First-principles data

Mg2Al2S5 (#164), H_i defect / DD-RSH-CAM / transition level above valence band (+1/-1): 1.92 eV / transition level below conduction band (+1/-1): 1.74 eV
Ca2RhPtZn (011) surface (#44), outermost layer Pt, subsurface Ca / r²SCAN / work function: 2.99 eV